First-principles data

Crystal	Space group	Method	ΔHf [eV atom⁻¹]	measured
ZrSnPo	P4/nmm	r2SCAN+rVV10	-0.6	-
bixbyite-type S3Tm2	-	r²SCAN	-2.4	-
intermetallic Gd2Cu2Tl	Cmmm, #65	r²SCAN	-0.3	-
Sr3Ag2Sb3	Cmcm	r2SCAN+rVV10	-0.8	-
Ra2GdAg5S6	C2/m	r²SCAN	-1.2	-
intermetallic V2MoPt8	C2/m, #12	r²SCAN	-0.4	-
Cs2S2 (cesium sulfide)	Immm, #71	r2SCAN+rVV10	-1.1	-
intermetallic MgAuGa	P-62m, #189	r²SCAN	-0.4	-
Li2BeCl4 (lithium beryllium chloride)	I-42m, #121	r²SCAN	-1.9	Li2BeCl4 (phase not stated): formation enthalpy -1320 kJ/mol (298 K)
intermetallic La2Au6In	P-3m1, #164	r²SCAN	-0.7	-
CaMgSc4O8 (calcium magnesium scandium oxide)	R3m, #160	r²SCAN	-3.5	-
CK2LuO7P	P2_1/m, #11	r²SCAN	-2.6	-